According to r²SCAN, SiO2–SrO–TiO2 glass (50 mol% SiO2, 41 mol% SrO, 9 mol% TiO2) (remark: a learned potential made the glass) has a formation energy of -3.141 eV/atom. According to r²SCAN, amorphous Si48Sr32Sc20 oxide (remark: a learned potential made the glass) has a formation energy of -3.222 eV/atom. According to r2SCAN+D3, Ge14As7Se18.2S60.8 glass (at.%) (remark: a learned potential made the glass) has a formation energy of -0.092 eV/atom. According to r²SCAN, Si0.64Mg0.36O1.36N0.19 glass (remark: a learned potential made the glass) has a formation energy of -2.650 eV/atom. According to r2SCAN+D3, amorphous Ge36Sb6Te58 (remark: a learned potential made the glass) has a formation energy of 0.038 eV/atom. According to r²SCAN, amorphous Si61La22Y17 oxynitride with 37% N (remark: a learned potential made the glass) has a formation energy of -2.515 eV/atom. According to r2SCAN+D3, amorphous Ge40Sb11S49 (remark: a learned potential made the glass) has a formation energy of -0.160 eV/atom. According to r²SCAN, Si0.64Sc0.27Sr0.09O1.04N0.49 glass (remark: a learned potential made the glass) has a formation energy of -2.513 eV/atom. According to r2SCAN+D3, Ga12Ge22Si8Se38.3S19.7 glass (at.%) (remark: a learned potential made the glass) has a formation energy of -0.382 eV/atom. At the r²SCAN level, Si0.86Ta0.14O1.45N0.41 glass (remark: a learned potential made the glass) shows a formation energy of -2.405 eV/atom. At the r²SCAN level, amorphous Si64Al21Ta15 oxynitride with 38% N (remark: a learned potential made the glass) shows a formation energy of -2.136 eV/atom. At the r2SCAN+D3 level, Ga15Sb17S68 glass (at.%) (remark: a learned potential made the glass) shows a formation energy of -0.311 eV/atom. At the r2SCAN+D3 level, amorphous As9Si7Se84 (remark: a learned potential made the glass) shows a formation energy of -0.040 eV/atom. According to r²SCAN, Si0.64Al0.28Ti0.08O1.54N0.21 glass (remark: a learned potential made the glass) has a formation energy of -2.711 eV/atom. At the r²SCAN level, amorphous Si–Al–Sc–O–N (18.2 at.% Si, 15.4 at.% Al, 6.9 at.% Sc, 38.7 at.% O and 20.8 at.% N) (remark: a learned potential made the glass) shows a formation energy of -2.396 eV/atom. At the r²SCAN level, amorphous Si–Sc–Al–La–O–N (22.4 at.% Si, 9 at.% Sc, 4.3 at.% Al, 3.5 at.% La, 41.9 at.% O and 18.8 at.% N) (remark: a learned potential made the glass) shows a formation energy of -2.569 eV/atom. At the r²SCAN level, Si0.74Y0.18Al0.08O1.65N0.14 glass (remark: a learned potential made the glass) shows a formation energy of -2.894 eV/atom. At the r2SCAN+D3 level, Ga8Si17Se75 glass (at.%) (remark: a learned potential made the glass) shows a formation energy of -0.285 eV/atom. At the r2SCAN+D3 level, Ge24Se76 glass (at.%) (remark: a learned potential made the glass) shows a formation energy of -0.128 eV/atom. At the r2SCAN+D3 level, amorphous Si20Ge17As5Te58 (remark: a learned potential made the glass) shows a formation energy of 0.039 eV/atom. At the r²SCAN level, Si0.59Al0.27Y0.14O1.35N0.3 glass (remark: a learned potential made the glass) shows a formation energy of -2.717 eV/atom. At the r²SCAN level, Si0.66Al0.26Ta0.08O1.06N0.57 glass (remark: a learned potential made the glass) shows a formation energy of -2.214 eV/atom. At the r²SCAN level, amorphous Si50La40Y10 oxynitride with 21% N (remark: a learned potential made the glass) shows a formation energy of -2.947 eV/atom. At the r²SCAN level, Si0.91Mg0.09O1.04N0.58 glass (remark: a learned potential made the glass) shows a formation energy of -2.131 eV/atom. At the r2SCAN+D3 level, amorphous Ge38S62 (remark: a learned potential made the glass) shows a formation energy of -0.272 eV/atom. At the r²SCAN level, MgO–Al2O3–SiO2 glass (51.5 mol% MgO, 17 mol% Al2O3, 31.6 mol% SiO2) (remark: a learned potential made the glass) shows a formation energy of -2.979 eV/atom.